{"compound": "CoFe₈Mn₃", "space_group": "R32", "system": "-2.25% [11̄00] uniaxial strain", "method": "r2SCAN+rVV10", "N(E) within ~0.4 eV of E_F [states/eV per atom]": 1.215}
{"compound": "Hf₃Al₄C₆", "space_group": "R3̄m", "system": "ε_biax = +1.5% in the (0001) plane", "method": "GGA-PBEsol", "remark": "doubtful: the k-mesh, or the interpolation on it, may be too coarse", "N(E) within ~0.4 eV of E_F [states/eV per atom]": 0.145}
{"compound": "HfTa2W4N7", "space_group": "C2/m", "system": "on the lattice of HfTa2Nb4N7", "method": "r²SCAN", "N(E) within ~0.4 eV of E_F [states/eV per atom]": 0.280}
{"compound": "Nb₂ZnSe₆", "space_group": "P4₂/mnm", "system": "under 2 GPa", "method": "GGA-PBE", "N(E) within ~0.4 eV of E_F [states/eV per atom]": 0.482}
{"compound": "ordered Hf₀.₁₂₅Ti₀.₈₇₅Si", "space_group": "Pm", "system": "-2.4% [100] uniaxial strain", "method": "r2SCAN+SOC", "N(E) within ~0.4 eV of E_F [states/eV per atom]": 0.352}
{"compound": "GaBiTe4", "space_group": "P2/m", "method": "LDA", "N(E) within ~0.4 eV of E_F [states/eV per atom]": 0.464}
{"compound": "TaBi2SbO10", "space_group": "P4mm", "system": "on the lattice of TaNb2SbO10", "method": "GGA-PBEsol", "N(E) within ~0.4 eV of E_F [states/eV per atom]": 0.164}
{"compound": "PdCoSi₄", "space_group": "R3̄m", "system": "-2% [0001] uniaxial strain", "method": "AM05", "remark": "doubtful: the average over energy may be far from the value at the Fermi level itself, and can even change the other way", "N(E) within ~0.4 eV of E_F [states/eV per atom]": 0.223}
{"compound": "W3SnSSe7", "space_group": "P3m1", "method": "LDA", "N(E) within ~0.4 eV of E_F [states/eV per atom]": 0.174}
{"compound": "AlW₃C₂", "space_group": "P6₃/mmc", "system": "ε_biax = +2.25% in the (0001) plane", "method": "GGA-PBE", "N(E) within ~0.4 eV of E_F [states/eV per atom]": 0.599}
{"compound": "GaB₅N₅P", "space_group": "P3m1", "method": "GFN1-xTB (tight binding)", "N(E) within ~0.4 eV of E_F [states/eV per atom]": 0.190}
{"compound": "Ag₆AsPO₈", "space_group": "P23", "system": "under 4 GPa", "method": "GGA-PBEsol", "remark": "doubtful", "N(E) within ~0.4 eV of E_F [states/eV per atom]": 0.079}
{"compound": "MoNb₅N₆", "space_group": "Amm2", "system": "uniaxial [010] strain of +2%, laterally clamped", "method": "rev-vdW-DF2", "N(E) within ~0.4 eV of E_F [states/eV per atom]": 0.240}
{"compound": "ordered NbTiSe₂.₅Te₁.₅", "space_group": "Pm", "method": "LDA", "N(E) within ~0.4 eV of E_F [states/eV per atom]": 0.692}
{"compound": "Ni₅Co₄Fe₂Mn", "space_group": "Pmm2", "method": "GGA-PBE", "N(E) within ~0.4 eV of E_F [states/eV per atom]": 1.007, "spin polarization near the Fermi level [%]": -36.55, "largest single-site spin moment (m_max) [μB]": 3.051}
{"compound": "SbBP₂", "space_group": "P3m1", "method": "rSCAN", "N(E) within ~0.4 eV of E_F [states/eV per atom]": 0.249}
{"compound": "Zr3WMo2N6", "space_group": "P3m1", "method": "GGA-PBE", "N(E) within ~0.4 eV of E_F [states/eV per atom]": 0.451}
{"compound": "PtNi6", "space_group": "C2/m", "system": "no spin", "method": "GGA-PBE", "remark": "doubtful", "N(E) within ~0.4 eV of E_F [states/eV per atom]": 2.105}
{"compound": "ordered Ta₀.₇₅Nb₀.₂₅N", "space_group": "C2/c", "method": "LDA", "N(E) within ~0.4 eV of E_F [states/eV per atom]": 0.173}
{"compound": "Si₂GeC", "space_group": "P1", "method": "revPBE", "N(E) within ~0.4 eV of E_F [states/eV per atom]": 0.065}
{"compound": "VTiSi₂", "space_group": "Pmm2", "system": "ε_biax = +2.4% in the (010) plane", "method": "r²SCAN", "N(E) within ~0.4 eV of E_F [states/eV per atom]": 0.637, "average in-plane normal stress (+ tensile, − compressive) [GPa]": 4.135}
{"compound": "B₆AlP₇", "space_group": "R3m", "method": "GGA-PBE", "N(E) within ~0.4 eV of E_F [states/eV per atom]": 0.084}
{"compound": "Sn₂CuAu", "space_group": "Imm2", "system": "ε_biax = +2% in the (010) plane", "method": "r²SCAN", "N(E) within ~0.4 eV of E_F [states/eV per atom]": 0.342}
{"compound": "hexagonal FeGe", "system": "ferromagnetic (0001) planes stacked antiferromagnetically", "method": "GGA-PBE", "N(E) within ~0.4 eV of E_F [states/eV per atom]": 0.782, "largest single-site spin moment (m_max) [μB]": 1.488, "energy relative to the ferromagnetically initialized state [meV per Fe atom]": -10.73, "experiment": "FeGe (hexagonal, P6/mmm): ordered moment 1.7 μB (for Fe, neutron diffraction)"}